First-principles data

Calculations on interstitial O next to interstitial O in monoclinic HfO2 in P21/c (charge +1, at a 3-fold site of O, C1 symmetry) with HSE06 at r²SCAN's lattice yield a bond length O-O (the shortest at the defect) of 1.353 Å and a bond length O-O (the 2nd shortest at the defect) of 1.453 Å.